Li$_3$FeO$_4$ (space group P2/c, monoclinic)
functional: r2SCAN+U shifted to the HSE06 gap
real part of the refractive index at 589 nm with the electric field 3° off the a axis: 2.66
refractive index along the b axis at 589 nm: 2.85
index of refraction at 589 nm almost perpendicular to the ab-plane: 3.02

Cs$_3$Ag$_2$I$_2$Br$_3$ (space group I4/mmm, tetragonal)
functional: r2SCAN+rVV10 shifted to the HSE06 gap
ordinary-ray index of refraction at a wavelength of 589 nm: 1.90
refractive index at 589 nm for light polarized along c: 1.83